Within r²SCAN, Ge solute in (001)-oriented Si (−2.3% strain) in contact with Sb at Δμ = −0.33 eV is found to have an E_surf of 0.691 J/m², a threshold chemical potential for clearing of -1.01 eV, a margin to a phase boundary of 0.68 eV and a segregation energy E_seg of -0.0570 eV.